Compound; System; Method; Length of the O–B bond at the defect center in a supercell of 64 lattice sites with single-k-point sampling [Å]; Total spin magnetic moment [Bohr magnetons]
zinc-blende gallium arsenide; B–O defect pair (B_{Ga}–O_{As}), charge -1, Cs symmetry; DFT (r2SCAN); 1.308; 0